Simulation summary

## am-InGaZnO₄, O atom (bonded to 3 In and 1 Zn; to 2 In and 1 Zn without the defect; 3.29 Å from the defect) at an O vacancy holding one H (charge -1; as H on metal; the missing O was bonded to 2 In and 1 Zn; nearest metals In at 1.9 Å, Zn at 2.2 Å, In at 2.2 Å, Ga at 3.3 Å and Ga at 3.6 Å)
DFT (r2SCAN) results
remark: such values missed their lab check; a learned potential made the glass; it may ionize in a larger cell; metals trap two of the electrons, and in HSE06 such forms are almost never as stable as charge +1; includes a lasting rearrangement of the glass
electric quadrupole coupling constant C_Q of the O-17 nucleus: 1.91 MHz
electric field gradient asymmetry parameter: 0.54

## a-InGaZnO (In:Ga:Zn = 1:1:4), O atom (bonded to 1 Ga and 2 Zn; 2.46 Å from the defect) at interstitial H (charge -1; as H on metal; nearest metals Ga at 1.5 Å, Ga at 2.3 Å, Zn at 2.5 Å, Zn at 3.0 Å and Ga at 3.1 Å)
LAK on r²SCAN geometries results
remark: such values missed their lab check; a learned potential made the glass; usually not the lowest form at this charge; the sign means little, as η is near 1
electric quadrupole coupling constant C_Q of the O-17 nucleus: 3.53 MHz